gaseous GaMe(OMe)2⁺ (doublet, rearranged, cation of: dimethoxo(methyl)gallium) was studied in ωB97X-D3(BJ), where its zero point energy (ZPE) equals 3.226 eV. Within ωB97X-D3(BJ), gaseous Ta(NtBu)(NH2)2 (name: diamido(tert-butylimido)tantalum) is found to have a zero point energy (ZPE) of 4.799 eV. gaseous CF2Cl2 (name: dichlorodifluoromethane) was studied in ωB97X-D3(BJ), where its zero point energy (ZPE) equals 0.364 eV, its lowest harmonic wavenumber ν̃_min equals 265 cm-1 and its highest harmonic frequency equals 1186 cm-1. Within ωB97X-D3(BJ), gaseous MgHEt⁺ (doublet, cation of: ethylhydridomagnesium) is found to have a zero point energy (ZPE) of 1.811 eV. Within ωB97X-D3(BJ), gaseous BF3(py)⁺ (doublet, in loosely held pieces, cation of: trifluoro(pyridine)boron) is found to have a zero point energy (ZPE) of 2.747 eV. Within ωB97X-D3(BJ), gaseous BClBr2 (name: dibromochloroborane) is found to have a zero point energy (ZPE) of 0.183 eV. Within ωB97X-D3(BJ), gaseous GeMe2F2 (name: difluorodimethylgermane) is found to have a zero point energy (ZPE) of 2.137 eV. Within ωB97X-D3(BJ), gaseous HfCp(NH2)2⁺ (singlet, cation of: diamido(cyclopentadienyl)hafnium) is found to have a zero point energy (ZPE) of 3.673 eV. gaseous Nb(vinyl)Cl4 (name: tetrachloro(vinyl)niobium) was studied in ωB97X-D3(BJ), where its zero point energy (ZPE) equals 1.298 eV. Within ωB97X-D3(BJ), gaseous Si(SiH3) (name: (silyl)silicon) is found to have a zero point energy (ZPE) of 0.654 eV, a lowest harmonic wavenumber ν̃_min of 305 cm-1 and a highest harmonic frequency of 2219 cm-1. Within ωB97X-D3(BJ), gaseous AlMe(NH3) (name: ammine(methyl)aluminium) is found to have a zero point energy (ZPE) of 1.965 eV. gaseous HCOOMe⁺ (doublet, cation of: methyl formate) was studied in ωB97X-D3(BJ), where its zero point energy (ZPE) equals 1.654 eV, its lowest harmonic wavenumber ν̃_min equals 98 cm-1 and its highest harmonic frequency equals 3250 cm-1. gaseous W(CO)5⁺ (doublet, cation of: pentacarbonyltungsten) was studied in ωB97X-D3(BJ), where its zero point energy (ZPE) equals 1.103 eV. gaseous HfCpBr⁺ (doublet, cation of: bromo(cyclopentadienyl)hafnium) was studied in ωB97X-D3(BJ), where its zero point energy (ZPE) equals 2.332 eV. gaseous SnCl3(OiPr)⁺ (doublet, cation of: trichloro(isopropoxo)tin) was studied in ωB97X-D3(BJ) (remark: the ion is at best metastable), where its zero point energy (ZPE) equals 2.721 eV. Within ωB97X-D3(BJ), gaseous AlH(NH2)⁻ (singlet, anion of: amidohydridoaluminium) is found to have a zero point energy (ZPE) of 0.806 eV, a lowest harmonic wavenumber ν̃_min of 319 cm-1 and a highest harmonic frequency of 3664 cm-1. gaseous Mo(allyl)⁻ (quintet, anion of: (allyl)molybdenum) was studied in ωB97X-D3(BJ) (remark: a ground state's spin is unsure), where its zero point energy (ZPE) equals 1.832 eV. Within ωB97X-D3(BJ), gaseous MoFCl4 (name: tetrachlorofluoromolybdenum) is found to have a zero point energy (ZPE) of 0.218 eV, a lowest harmonic wavenumber ν̃_min of 68 cm-1 and a highest harmonic frequency of 733 cm-1. Within ωB97X-D3(BJ), gaseous Cu(acac)⁻ (doublet, anion of: (acetylacetonato)copper) is found to have a zero point energy (ZPE) of 3.029 eV. Within ωB97X-D3(BJ), gaseous GaMe2(OCH2CF3)⁺ (doublet, cation of: dimethyl(2,2,2-trifluoroethoxo)gallium) is found to have a zero point energy (ZPE) of 3.220 eV. gaseous WF2Cl⁻ (triplet, anion of: chlorodifluorotungsten) was studied in ωB97X-D3(BJ), where its zero point energy (ZPE) equals 0.119 eV. Within ωB97X-D3(BJ), gaseous Ga(NMe2)⁺ (doublet, cation of: (dimethylamido)gallium) is found to have a zero point energy (ZPE) of 2.160 eV. gaseous V(SiH3)3⁺ (quartet, rearranged, cation of: tris(silyl)vanadium) was studied in ωB97X-D3(BJ), where its zero point energy (ZPE) equals 2.101 eV. gaseous VF4⁻ (triplet, anion of: vanadium tetrafluoride) was studied in ωB97X-D3(BJ), where its zero point energy (ZPE) equals 0.204 eV, its lowest harmonic wavenumber ν̃_min equals 146 cm-1 and its highest harmonic frequency equals 612 cm-1.